DFT results

r²SCAN predicts that VCrPd$_{14}$ in P4/mmm, No. 123 has a largest magnetic moment from the spin density integrated over an atomic sphere of 3.23 μB.

r²SCAN predicts that Y2Co2In3 in C2/m has a largest magnetic moment from the spin density integrated over an atomic sphere of 1.54 μB.